{"formula": "GaN", "case": "Fe-Li pair (Fe_{Ga}–Li_{Ga}), lowest formation energy configuration for each q", "xc": "HSE06", "remark": "the spin is unsure; not checked against measurements", "ε(0/−) − E_v [eV]": 0.67, "pressure coefficient of the energy separation from the VBM up to the (0/-1) level [meV/GPa]": -4, "shift per unit pressure of the (0/-1) trap depth measured from the conduction band edge, E_C − E_T [meV/GPa]": 42}
{"formula": "orthorhombic SrBi2Ta2O9", "sg": "Cmc21", "case": "C replacing Ta (C_{Ta})", "xc": "HSE06", "remark": "the host's gap is unsure; not checked against measurements", "ε(3+/−) − E_v [eV]": 1.19, "E_c − ε(3+/−) [eV]": 2.56}